Q: What does Hartree-Fock give for the rubidium thallium indium selenide Rb3TlIn4Se4 (Cm)?
A: The volume is 37 Å^3/atom.